Computed values

When Mg4HgSe2Te3 (Imm2) is calculated with HSE06 hybrid DFT, the ρ is 4.505 g/cm3, the mean nearest-neighbour distance is 2.700 Å, the lattice constant a is 4.472 Å, the lattice parameter b is 4.473 Å, the cell parameter along the c axis is 30.90 Å and the average nearest-neighbor distance at the 4-coordinate Hg site is 2.819 Å.
When PbGe2S2Se (Cmc2_1) is calculated with HSE06 hybrid DFT, the ρ is 5.069 g/cm3, the mean nearest-neighbour distance is 2.524 Å, the lattice constant a is 17.50 Å, the lattice parameter b is 6.189 Å, the cell parameter along the c axis is 5.995 Å and the average nearest-neighbor distance at the 6-coordinate Ge site is 3.056 Å.